Simulation summary

Calculations on interstitial O near the interface of HfO2 on GaN(0001) (0.3 Å into the GaN from interface 1, the Ga face, (0001), of GaN against HfO2, bonded to 1 Ga + 1 N at charge 0, bonded to 1 Ga + 2 Hf at charge -2) with TASK (remark: one site in one model; the defect moves or rebonds away from this site; its depth differs with its charge; the same calculation in HSE06 missed its lab check) yield an E(0/-2) − EV, with EV of GaN of 0.59 eV.
With LAK with a full core hole on r2SCAN geometries, we obtain for an O atom (neighbours Zn at 1.93 Å (which has 4 O), Zn at 2.02 Å (4 O), Zn at 2.04 Å (4 O), Ga at 2.11 Å (5 O)) in amorphous gallium-zinc oxide (1:2 Ga:Zn) (defect-free, quenched sample 7, rearranged to a lower form, 1 eV broadening, energy scale calibrated to ZnO's measured peak) (remark: not checked against measurements; a learned potential made the glass) a cross section at the 1st of 4 maxima in the O K-edge NEXAFS spectrum of 0.80 Mb, an absolute height of the 2nd of 4 peaks in the oxygen K-edge absorption spectrum of 0.77 Mb, an O K-edge absorption cross section at the 3rd of 4 peaks of 0.72 Mb and a σ_peak (O K-edge, peak 4 of 4) of 0.57 Mb.
Calculations on a Pb atom occupying a Hf lattice site (PbHf) in monoclinic hafnium dioxide (charge +1, spin 1/2, about C1 symmetry, nucleus: O with 3 Hf at 2.05 to 2.13 Å, 2.66 Å from the atom with the most spin) with DD-PBE0 on HSE06 geometries (remark: the sign means little, as η is near 1) yield a ¹⁷O quadrupolar coupling constant CQ of 0.56 MHz.
Calculations on the ligand-exchange pathway from NiCl2 + AlI3 to NiClI + AlClI2 in the gas phase with collision theory for hard spheres 5 Å across (remark: not checked against measurements; no saddle was found, and the real rate may be far lower; the pair may be trapped as a complex) yield a base-10 logarithm of an upper limit to the limiting high-pressure rate constant k∞ in cm³ molecule⁻¹ s⁻¹ at 100 °C of -9.7, a base-10 logarithm of an upper limit to the limiting high-pressure rate constant k∞ in cm³ molecule⁻¹ s⁻¹ at 200 °C of -9.6, a base-10 logarithm of an upper limit to the limiting high-pressure rate constant k∞ in cm³ molecule⁻¹ s⁻¹ at 300 °C of -9.6 and a base-10 logarithm of an upper limit to the limiting high-pressure rate constant k∞ in cm³ molecule⁻¹ s⁻¹ at 400 °C of -9.5.
With DFT (r2SCAN), we obtain for the recoil ejection of GeCl from the surface of Cl-terminated Ge(111) (one Cl per surface Ge atom) (kick along the outward normal to the group GeCl as a whole, which has 3 Ge-Ge bonds to the surface and whose Ge lies 2.16 Å below the highest atom, 1.25 nm² cell at 0 K) (remark: Bader's method divides the host's own bonds unreliably) a QTAIM charge of the kicked Ge atom prior to the kick of 0.49 e and an average net atomic charge (Bader) per Ge atom bonded to it before the recoil is applied of 0.00 e.
With r2SCAN+rVV10, we obtain for anatase-phase TiO2 in which 1 Al and 1 P replace Ti atoms in a cell of 16 formula units (lowest arrangement found, stress-free, space group P1, the ideal anatase cell's axes a ≤ b) (remark: not checked against measurements; the cell is polar, so this may be a frozen ferroelectric's response; includes local shifts around the defects) a P_ion (formal charges) of 10.7 μC cm⁻².
Calculations on an ordered monolayer of the alkene C20H40 (C-H* + R-CH=CH2 → C-CH2CH2R*, R = octadecyl) on H-saturated diamond(111) with a single H bonded to each surface C atom (4.56 molecules per nm², 1 per cell) with rev-vdW-DF2 (remark: this kind of calculation missed its lab check; such changes were mostly too negative) yield a ΔWF upon coating (vacuum-level offset, band bending not included) of -0.45 eV.
With TASK, we obtain for a near-interface titanium interstitial in SiO2/Si(001) model 2 (1.0 Å into the Si from interface 1, bonded to 3 O + 1 Si at charge +2, bonded to 3 O + 1 Si at charge -1) (remark: one site in one model) an effective electron correlation energy, U_eff, of the defect in charge state 0 of 0.64 eV.